5-layer stack of WSe2 in AbA BcB CbC BaB AbA stacking, stacking written from the bottom layer up, anion sites capitalized by DFT (LDA) (remark: not checked against measurements) -> mean electrostatic potential at layer 2's atoms minus layer 1's (from the bottom) -50.7 mV, mean electrostatic potential at layer 3's atoms minus layer 2's (from the bottom) -2.5 mV, mean electrostatic potential at layer 4's atoms minus layer 3's (from the bottom) -62.9 mV, mean electrostatic potential at layer 5's atoms minus layer 4's (from the bottom) -14.3 mV